Computed values

- OH-terminated amorphous SiO2 (4.1 OH nm⁻²), reaction [C2H3O2]* + Hf(OtBu)4 → OtBu* + [C2H3O2]Hf(OtBu)3 (Hf(OtBu)4 = tetrakis(tert-butoxo)hafnium) at a full inhibitor layer of acetic acid (bound by AcOH + OH* → C2H3O2* + H2O; 3.4 per nm²), less one molecule per cell,, 1.45 nm² surface unit cell: r2SCAN+rVV10 (remark: not checked against measurements; one patch of a glass that a learned potential made; the slab has a lower form) transition-state energy (relative to the separated reactants) -0.27 eV, activation barrier (from the adsorbed state) 0.86 eV, reaction energy (from the separated reactants to the adsorbed products) -0.49 eV, reaction energy (from the separated reactants to the separated products) -0.57 eV